First-principles data

Positive charge carriers (holes) in calcium zinc antimonide (Ca2ZnSb2) in Cmc21, no. 36 was studied in HSE06 with spin–orbit coupling, where its S (300 K, doping 1e+18 cm⁻³) equals 337 μV/K, its S (300 K, doping 1e+19 cm⁻³) equals 161 μV/K and its S (300 K, doping 1e+20 cm⁻³) equals 66 μV/K.

Within r2SCAN+rVV10, barium indium phosphide (Ba3In2P4) in C2/c, no. 15 (for T = 300 K) is found to have a lattice thermal conductivity κL of 1.6 W/m-K, a κL (isotopically pure) of 1.6 W/m-K, a κL at 100 nm grain size of 1.0 W/m-K, a phononic thermal diffusivity of 1.2 mm²/s, a constant-volume volumetric heat capacity ρc_v of 1.31 MJ/(m³ K) and a heat-capacity-weighted anharmonic linewidth-to-frequency ratio in percent of 1.9.

Within r2SCAN+U and HSE06, sodium zirconium vanadium fluoride (NaZr2VF11) in C2/m, no. 12 (remark: has imaginary modes) is found to have an ε∞ of 2.20, a real part of the refractive index of 1.48, a birefringence magnitude of 0.013, a reflectance in the transparent region below the gap of 0.038, an αe of 14.9 Å³ per formula unit and a wavenumber of the highest-lying longitudinal polar phonon of 677 cm-1.

Within r2SCAN+rVV10, Ba2SeS in Pmmn, no. 59 is found to have a vibrational Helmholtz free energy at 50 K of 20 meV/atom, a vibrational Helmholtz free energy at 100 K of 14 meV/atom, a vibrational Helmholtz free energy at 200 K of -12 meV/atom, a vibrational Helmholtz free energy at 298 K of -51 meV/atom, a vibrational Helmholtz free energy at 600 K of -212 meV/atom and a vibrational Helmholtz free energy at 1000 K of -487 meV/atom.

Positive charge carriers (holes) in mercury tin sulfide (HgSnS) in Cmcm, no. 63 was studied in r2SCAN with spin–orbit coupling (remark: The undoped crystal's own electrons and holes change the coefficient by 10 μV/K or more up to 10²⁰ per cm³ at 300 K, up to 10²⁰ at 600 K and up to 10²⁰ at 900 K, and the second set's often at heavier doping and lower temperature too. Those values, of which some even have their sign reversed, hang on the overlap, and on giving electrons and holes the same relaxation time. r2SCAN can close a real gap. HSE06 gives these bands no gap), where its S (600 K, doping 1e+18 cm⁻³) equals -15 μV/K, its S (600 K, doping 1e+19 cm⁻³) equals -14 μV/K, its S (600 K, doping 1e+20 cm⁻³) equals -3 μV/K and its S (600 K, doping 1e+21 cm⁻³) equals 33 μV/K.

Conduction-band electrons in copper cadmium indium sulfide (CuCd2InS4) in I-42m, no. 121 was studied in r2SCAN with spin–orbit coupling (remark: The undoped crystal's own electrons and holes change the coefficient by 10 μV/K or more up to 10¹⁸ per cm³ at 900 K, and the second set's often at heavier doping and lower temperature too. Those values hang on the gap, and on giving electrons and holes the same relaxation time. r2SCAN usually makes a gap too narrow. HSE06 gives these bands a gap of 1.47 eV), where its S (300 K, doping 1e+18 cm⁻³) equals -224 μV/K, its S (300 K, doping 1e+19 cm⁻³) equals -80 μV/K and its S (300 K, doping 1e+20 cm⁻³) equals -25 μV/K.

Within r2SCAN with spin–orbit coupling, conduction-band electrons in PtGeSeS2 in C2/m, no. 12 is found to have a S (600 K, doping 1e+18 cm⁻³) of -479 μV/K, a S (600 K, doping 1e+19 cm⁻³) of -285 μV/K, a S (600 K, doping 1e+20 cm⁻³) of -123 μV/K and a S (600 K, doping 1e+21 cm⁻³) of -79 μV/K.

Within r2SCAN+rVV10, Sb4Se3S3 in P21/m, no. 11 is found to have a gravimetric heat capacity at constant volume (298 K) of 0.289 J g⁻¹ K⁻¹.